Computed values

Within HISS, oxygen vacancy with incorporated nitrogen near the interface between amorphous Al2O3 and the amorphous In3GaZn2O8 beneath it (2.6 Å deep in a-In3GaZn2O8, measured from interface 1) (remark: one site in one model; a metastable level in HSE06; the glass itself may hold the carrier; includes a wider rearrangement of the stack; the same calculation in HSE06 missed its lab check) is found to have a thermodynamic transition level ε(+2/+1) relative to the valence band maximum of amorphous In3GaZn2O8 of 2.63 eV.
an O vacancy near the interface of amorphous HfO2 on amorphous In3GaZn2O8 (0.5 Å into the amorphous In3GaZn2O8 from interface 1) was studied in TASK (remark: one site in one model; the glass itself may hold the carrier; a lower structure may be missing; the same calculation in HSE06 missed its lab check), where its thermodynamic transition level ε(+2/0) relative to the valence band maximum of amorphous In3GaZn2O8 equals 0.96 eV.